* Ta3Nb2W5 (space group P2/m), (110) surface, 4.7 Å film: DFT-PBEsol electronic density of states near the Fermi level (within about 0.2 eV) 0.991 states/eV per atom
* RuRh₄Pt₄(100) slab (space group I4/mmm), 8.2 Å thick layer: DFT-r2SCAN electronic density of states near the Fermi level (within about 0.2 eV) 1.390 states/eV per atom